Simulation summary

With r2SCAN meta-GGA, we obtain for orthorhombic W$_{3}$Si$_{5}$B (space group Cmcm) a mean atomic volume of 12.6 Å³/atom.
Calculations on Hf3Pt2B4 (space group Immm) with r2SCAN meta-GGA yield a ΔE$_{f}$ of -1.02 eV/atom.
Calculations on monoclinic sodium strontium bismuth oxide (NaSrBiO$_{3}$) (space group P2$_{1}$/c) with r²SCAN+rVV10 yield a bulk modulus B of 47 GPa.
With G0W0 from r²SCAN, we obtain for trigonal Mg$_{2}$Ga$_{2}$Se$_{3}$S$_{2}$ (space group P$\bar{3}$m1) (start: r²SCAN) a lowest direct r2SCAN+G0W0 bandgap of 2.40 eV and a difference between the direct and fundamental band gaps (G0W0 from r2SCAN) of 0.00 eV.